Computed values

Calculations on the reactant complex of the gas-phase ligand exchange Cu(acac)2 + SiH2I2 → Cu(acac)I + SiH2IOC(CH3)(CHC(CH3)(O)) (doublet; acac: acetylacetonate) with ωB97X-D3(BJ) yield a Si-O bond distance (bond that forms during the reaction) of 3.07 angstrom and a bond order (Mayer) of the Si–O bond formed on going from reactants to products of 0.04.
Calculations on the gas-phase proton-transfer reaction Si(OCH3)2(OH)2 + H2O → Si(OCH3)(OH)3 + CH3OH with ωB97X-D3(BJ) yield a length of the new silicon–oxygen bond in the first reaction product of 1.64 angstrom, a BO_Mayer(Si–O) of the new bond in product 1 of 1.26, a Hirshfeld partial charge on the Si atom of the first product of 0.56 e, a length of the new hydrogen–oxygen bond in the second reaction product of 0.96 angstrom and a H-O Mayer BO (bond formed, product 2) of 0.98.
With B3LYP-D4/C-PCM, we obtain for the SiO2 model cluster SiF3-OSiH3 at the second intermediate of its silicon–oxygen bond cleavage by H3PO4 in aqueous medium (6 further explicit waters, etchant at 1 mol/L, associative path; at this point: adduct) a silicon–oxygen separation along the bond to the leaving group of 1.746 angstrom.
With B3LYP-D4/C-PCM, we obtain for the intermediate in the aqueous cleavage of the Si-O bond of SiH2(SiH3)-OH (a cluster model of silicon) by OH⁻ (3 further explicit waters, etchant at 1 mol/L, associative path; at this point: adduct) a silicon–oxygen separation along the bond to the leaving group of 1.849 angstrom.
Calculations on the first transition state in the aqueous cleavage of the Si-O bond of Si(OH)3-OC2H5 (a cluster model of deposited SiO2) by HF (3 further explicit waters, etchant at 1 mol/L, associative path; at this point: Si-F forms) with B3LYP-D4/C-PCM yield a silicon–oxygen separation along the bond to the leaving group of 1.667 angstrom, an imag. freq. (abs. value) of 181 cm⁻¹, a Si-F distance (forming bond) of 2.189 angstrom and an angle between the incoming and leaving groups at the reaction center of 178 degrees.
Calculations on TS2 for Si–O bond cleavage in Si(OSiH3)F2-OSiH3 (SiO2 cluster model) by aqueous OH⁻ (no further explicit waters, etchant at 1 mol/L, associative path; at this point: Si-O breaks and H transfer) with B3LYP-D4/C-PCM yield a silicon–oxygen separation along the bond to the leaving group of 2.570 angstrom and an imag. freq. (abs. value) of 155 cm⁻¹.
With B3LYP-D4/C-PCM, we obtain for the second transition state in the aqueous cleavage of the Si-O bond of Si(CH2Cl)(CH3)2-OSiH3 (a cluster model of a silylated oxide or low-k film) by water (3 further explicit waters, in pure water, associative path; at this point: H transfer) a silicon–oxygen separation along the bond to the leaving group of 1.864 angstrom and an imag. freq. (abs. value) of 501 cm⁻¹.
Calculations on the first transition state in the aqueous cleavage of the Si-O bond of SiF3-OHf(OH)3 (a cluster model of a silicate of Hf) by HF2⁻ (3 further explicit waters, etchant at 1 mol/L, associative path; at this point: Si-F forms) with B3LYP-D4/C-PCM yield a silicon–oxygen separation along the bond to the leaving group of 1.575 angstrom, an imag. freq. (abs. value) of 87 cm⁻¹, a Si-F distance (forming bond) of 2.420 angstrom and an angle between the incoming and leaving groups at the reaction center of 83 degrees.
With B3LYP-D4/C-PCM, we obtain for the second transition state in the aqueous cleavage of the Si-O bond of Si(OH)2F-OH by HO2⁻ (keeping its O-O bond) (3 further explicit waters, etchant at 1 mol/L, associative path; at this point: Si-O breaks and H transfer) a silicon–oxygen separation along the bond to the leaving group of 2.258 angstrom and an imag. freq. (abs. value) of 186 cm⁻¹.
With B3LYP-D4/C-PCM, we obtain for the second transition state in the aqueous cleavage of the Si-O bond of Si(OH)2-O in the ring Si(OH)2O(SiH2O)3 (a cluster model of SiO2) by water (helped by NH3) (3 further explicit waters, etchant at 1 mol/L, associative path; at this point: Si-O breaks) a silicon–oxygen separation along the bond to the leaving group of 2.246 angstrom and an imag. freq. (abs. value) of 178 cm⁻¹.
Calculations on the transition state of the gas-phase ligand exchange Ru(acac)2(CO)2 + SiH(CH3)3 → RuH(acac)(CO)2 + Si(CH3)3(OC(CH3)(CHC(CH3)(O))) (singlet path; acac: acetylacetonate) with ωB97X-D3(BJ) yield a Si-O distance (forming bond) of 1.97 angstrom and a Mayer bond order (MBO) of the Si–O bond being formed of 0.53.
With B3LYP-D4/C-PCM, we obtain for the third intermediate in the aqueous cleavage of the Si-O bond of Si(NH2)(OH)2-OSiH3 (a cluster model of silicon oxynitride) by HO2⁻ (keeping its O-O bond) (3 further explicit waters, etchant at 1 mol/L, associative path; at this point: adduct) a silicon–oxygen separation along the bond to the leaving group of 1.779 angstrom.